Calculated properties

Lu2MgS4 (Fd-3m), at 600 K | r2SCAN meta-GGA | cubic-to-harmonic force ratio in percent at classical thermal displacements 26 | percent of heat-carrying phonon scattering due to four-phonon processes 14 | Wigner coherence term as a percentage of total κL 6